Simulation summary

compound & space group & measured & method & result \\
\hline
CuCoPu2O8 & Cmmm & - & HSE06 & calculated smallest valence-to-conduction band separation at the same k-point 1.91 eV \\
Ge(IO$_3$)$_4$ & P-1 & - & HSE06 & calculated smallest valence-to-conduction band separation at the same k-point 4.54 eV; calculated band gap in the presence of spin-orbit coupling 4.24 eV; calculated min. direct gap (incl. SOC) 4.48 eV \\
MgFeNpO6 & P-31c & - & HSE06 & calculated smallest valence-to-conduction band separation at the same k-point 2.67 eV; calculated band gap in the presence of spin-orbit coupling 2.49 eV \\
CsGdZnTe$_2$Se & Cmcm & - & HSE06 & calculated smallest valence-to-conduction band separation at the same k-point 2.08 eV; calculated band gap in the presence of spin-orbit coupling 1.93 eV \\
Rb$_2$ReClF$_5$ & I4mm & - & HSE06 & calculated smallest valence-to-conduction band separation at the same k-point 3.91 eV \\
RbTeF$_5$ & Pnma & - & HSE06 & calculated smallest valence-to-conduction band separation at the same k-point 6.65 eV; calculated band gap in the presence of spin-orbit coupling 6.55 eV; calculated min. direct gap (incl. SOC) 6.57 eV \\
NaIrF6 & C2/m & - & HSE06 & calculated smallest valence-to-conduction band separation at the same k-point 2.00 eV \\
Rb$_2$CdSnCl$_6$ & R-3 & - & HSE06 & calculated smallest valence-to-conduction band separation at the same k-point 3.61 eV; calculated band gap in the presence of spin-orbit coupling 2.93 eV; calculated min. direct gap (incl. SOC) 3.58 eV \\
C12H15ClO3 & P-1 & - & HSE06 & calculated smallest valence-to-conduction band separation at the same k-point 4.07 eV; calculated band gap in the presence of spin-orbit coupling 4.01 eV \\
tin(II) phenylphosphonate (C$_6$H$_5$O$_3$PSn) & Cc & - & HSE06 & calculated smallest valence-to-conduction band separation at the same k-point 4.60 eV; calculated band gap in the presence of spin-orbit coupling 4.57 eV; calculated min. direct gap (incl. SOC) 4.59 eV \\
RbMn$_2$PuCl$_8$ & R32 & - & HSE06 & calculated smallest valence-to-conduction band separation at the same k-point 3.37 eV \\
Os$_2$O$_3$F$_7$ & P2$_1$/c & - & r²SCAN+rVV10 & calculated smallest valence-to-conduction band separation at the same k-point 1.25 eV; calculated band gap in the presence of spin-orbit coupling 1.10 eV \\
Al(SeO4)F & C2/c & - & HSE06 & calculated smallest valence-to-conduction band separation at the same k-point 5.79 eV; calculated band gap in the presence of spin-orbit coupling 5.79 eV \\
Cu2TiS3 & P21/m & - & HSE06 & calculated smallest valence-to-conduction band separation at the same k-point 1.27 eV; calculated band gap in the presence of spin-orbit coupling 1.22 eV \\
Rb3Ge2TaO8 & P-3m1 & - & HSE06 & calculated smallest valence-to-conduction band separation at the same k-point 5.05 eV; calculated band gap in the presence of spin-orbit coupling 4.89 eV; calculated min. direct gap (incl. SOC) 5.00 eV \\
Cs$_2$YbMgAs$_2$ & P-4m2 & - & HSE06 & calculated smallest valence-to-conduction band separation at the same k-point 1.32 eV; calculated band gap in the presence of spin-orbit coupling 0.78 eV; calculated min. direct gap (incl. SOC) 0.80 eV \\
Ni$_2$(OH)$_3$Cl & R-3m & - & HSE06 & calculated smallest valence-to-conduction band separation at the same k-point 4.72 eV \\
Sr$_2$MnAmO$_6$ & Fm-3m & - & r²SCAN+U & calculated smallest valence-to-conduction band separation at the same k-point 0.64 eV; calculated band gap in the presence of spin-orbit coupling 0.45 eV \\
CdCo$_4$O$_8$ & C2/m & - & r²SCAN+U & calculated smallest valence-to-conduction band separation at the same k-point 1.46 eV \\
C$_{20}$H$_{10}$O$_4$ & P-1 & - & HSE06 & calculated smallest valence-to-conduction band separation at the same k-point 2.73 eV; calculated band gap in the presence of spin-orbit coupling 2.66 eV \\
Mg$_2$IrH$_7$ & R-3m & - & r2SCAN & calculated smallest valence-to-conduction band separation at the same k-point 4.56 eV; calculated band gap in the presence of spin-orbit coupling 4.34 eV \\
C$_{14}$H$_{32}$Cl$_8$Fe$_2$N$_4$O$_6$ & P-1 & - & HSE06 & calculated smallest valence-to-conduction band separation at the same k-point 3.41 eV \\
RbMnP$_3$O$_9$ & Pnma & - & HSE06 & calculated smallest valence-to-conduction band separation at the same k-point 5.43 eV \\
LaSi2P6 & Cmc21 & - & HSE06 & calculated smallest valence-to-conduction band separation at the same k-point 1.47 eV; calculated band gap in the presence of spin-orbit coupling 1.44 eV \\
Ba$_2$AgMoO$_6$ & C2/m & - & HSE06 & calculated smallest valence-to-conduction band separation at the same k-point 1.34 eV \\
PbSbO$_2$Cl & Cmcm & - & GW (G0W0@r²SCAN) & calculated smallest valence-to-conduction band separation at the same k-point 3.38 eV; quasiparticle weight at the valence band maximum 0.78; Z$_{CBM}$ 0.83; calculated band gap in the presence of spin-orbit coupling 3.22 eV; calculated min. direct gap (incl. SOC) 3.22 eV \\
GeSi & C2/m & Si0.5Ge0.5 (alloy, amorphous): optical gap = 1.45 eV (film, hydrogenated a-Si,Ge:H, about 50 at.% Ge, glow discharge, Tauc plot) & HSE06 & calculated smallest valence-to-conduction band separation at the same k-point 1.54 eV; calculated band gap in the presence of spin-orbit coupling 1.34 eV \\
Sr$_2$NiF$_6$ & P4$_2$/mnm & - & HSE06 & calculated smallest valence-to-conduction band separation at the same k-point 6.47 eV \\
K$_2$LiLuCl$_6$ & Fm-3m & - & r²SCAN+rVV10 & calculated smallest valence-to-conduction band separation at the same k-point 5.81 eV \\
Cs$_2$In$_4$O$_7$ & P-31m & - & HSE06 & calculated smallest valence-to-conduction band separation at the same k-point 3.12 eV; calculated band gap in the presence of spin-orbit coupling 3.02 eV \\
K$_2$PbThTe$_4$ & P2/m & - & HSE06 & calculated smallest valence-to-conduction band separation at the same k-point 1.97 eV; calculated band gap in the presence of spin-orbit coupling 1.61 eV; calculated min. direct gap (incl. SOC) 1.82 eV \\
Cs$_2$Sr$_2$(CO$_3$)$_3$ & I2$_1$3 & - & HSE06 & calculated smallest valence-to-conduction band separation at the same k-point 6.49 eV; calculated band gap in the presence of spin-orbit coupling 6.49 eV \\